{"formula": "non-crystalline InGaZnO4 formed by cooling at 270 kelvin per picosecond", "case": "In atom (bonded to 5 O at 2.12 to 2.17 Å), defect-free, quenched sample 2", "xc": "LAK on r2SCAN geometries", "remark": "such values missed their lab check, which had only other elements; a learned potential made the glass", "¹¹⁵In NQCC (C_Q) [MHz]": 218}